Computed values

r2SCAN+rVV10 predicts that a perovskite cell of 8 SrTiO3 units with co-substitution of 1 Ti by Nb and 1 O by N (lowest arrangement found, stress-free, space group P1, pseudocubic axes a ≤ b ≤ c) (remark: not checked against measurements; omits the quantum motion that keeps real SrTiO3 non-polar; includes local shifts around the defects) has a mean polar displacement Δ_Ti along a of 0.038 Å, an average Ti polar off-centering along b of 0.026 Å and an average Ti polar off-centering along c of 0.094 Å.
scalar-relativistic r2SCAN predicts that an isolated system of one neutral chromium atom and one neutral germanium atom (lowest electronic state found, positive if the Ge end is positive) has a dipole moment μ at an interatomic distance of 2 Å of -2.63 D and a dipole moment μ at an interatomic distance of 2.2 Å of -2.68 D.